formula; space group; theory; minimum plasma frequency over all directions [eV]; largest principal value of the plasma frequency tensor [eV]; square root of the Fermi-surface average of v_F² [10⁵ m/s]; ρλ [10⁻¹⁶ Ω m²]; ρλ along the best axis [10⁻¹⁶ Ω m²]; resistivity × electron MFP, worst axis [10⁻¹⁶ Ω m²]
Ru3Sc3SiAs2; P-62m, #189; DFT (r2SCAN); 1.06; 6.29; 5.83; 21.5; 7.8; 173.5
CuBaP; P6_3/mmc, #194; DFT (r2SCAN); 0.98; 1.57; 4.11; 107.3; 89.5; 178.2
NaMoN2; P63/mmc; DFT (PBE); 2.48; 4.37; 2.89; 10.1; 7.9; 22.4
Y2MoRuB4; Pmn21; DFT (PBE); 0.74; 0.95; 1.53; 118.0; 105.1; 138.8
Tl2Pd6B; Fm-3m, #225; DFT (r2SCAN); 4.16; 4.16; 5.14; 15.8; 15.8; 15.8
Y2Cu2I; P-6m2; DFT (r2SCAN); 0.90; 3.22; 4.21; 29.8; 21.1; 163.1
Zr3Os; Fm-3m; DFT (PBE); 6.37; 6.37; 4.76; 6.1; 6.1; 6.1
InPd3Li3Ge5; Pbam, #55; DFT (r2SCAN); 2.00; 3.01; 4.21; 33.8; 28.0; 49.8
PdH; P3m1; DFT (r2SCAN); 6.43; 6.66; 8.19; 9.4; 8.9; 10.6